At the DFT (r2SCAN) level, cubic titanium pyrophosphate (Pa-3) shows a shear modulus G of 58 GPa and a modulus of elasticity in tension of 152 GPa. At the DFT (r2SCAN) level, MgMnNiAl (F-43m) shows a shear modulus G of 46 GPa and a modulus of elasticity in tension of 122 GPa. At the DFT (r2SCAN) level, a (331)-oriented surface of rock-salt gallium phosphide (Fm-3m) (remark: perhaps lowered by a distortion) shows an E_surf of 0.05 J m⁻². In experiments on GaP (zinc-blende, F-43m), the surface energy is 1.9 J/m² ((110) face). At the DFT (r2SCAN) level, Ca2Hf2ON3 (R-3m) shows a bulk modulus of 183 GPa. At the DD-r2SCANH level, Be2B2O5 (C2) shows a lowest direct band-to-band transition energy minus band gap in DD-r2SCANH of 0.40 eV. According to DFT (r2SCAN), a (0001)-oriented surface of CaTiTeO6 (P312) has an ionization energy of 5.69 eV. At the r2SCAN+rVV10 level, a (110)-oriented surface of tin monoxide (P213) shows an E_surf of 0.59 J m⁻². According to DFT (r2SCAN), a (001)-oriented surface of Ba2Pt5Au (P2/m) has an E_surf of 0.80 J m⁻². According to Boltzmann equation in PET-MAD, on a structure that the potential relaxed and DFT didn't, with Be's mass set to 2, BeGaB (F-43m) (temperature: 300, mass of: Be, mass: 2.0) has a proportion of lattice thermal conductivity due to intermode tunnelling at 300 K (Boltzmann transport, ML interatomic potential, modified mass for one element) of 0.64 %, a four-phonon scattering fraction for heat-carrying phonons at 300 K (BTE, MLIP, one element's mass changed) of 7.2 %, a phonon mean free path at 50% cumulative lattice thermal conductivity at 300 K (BTE, machine-learning potential, one element's mass changed) of 120.8 nm, a κ_lat(300 K) along the a axis from the BTE with MLIP force constants and mass substitution on one element of 38.78 W m-1 K-1, a MLIP-based phonon thermal conductivity in the b direction at 300 K from Boltzmann transport theory with one element's mass artificially altered of 38.78 W m-1 K-1 and a κ_lat,c (300 K, BTE, ML potential, mass substitution on one element) of 38.78 W m-1 K-1. At the DFT (r2SCAN) level, Ac3RhO7 (Cmcm) shows a crystal density of 8.67 g/cm³, an E_compound − E_competing phases of 28 meV/atom and an E_coh of 6.02 eV per atom. According to DFT (r2SCAN), K12MoO6 (R-3) has a plasma energy (minimum over polarisation directions) of 1.76 eV, an intermediate-to-maximum principal plasma frequency ratio of 1, a solar-weighted absorptance of a planar surface of 57 %, a visible light transmission (VLT) at 10 nm film thickness of 92 %, a plasmonic quality factor −ε1/ε2 at 633 nm of 0.87 and a reflectance at 633 nm of 42 %. At the r2SCAN, from the elastic constants level, CaGa2AlON3 (P63mc) shows a polycrystalline P-wave velocity VP of 8.14 km/s, a transverse elastic wave velocity vt of the polycrystalline material of 4.70 km/s and a Debye characteristic temperature from elastic data of 681 K.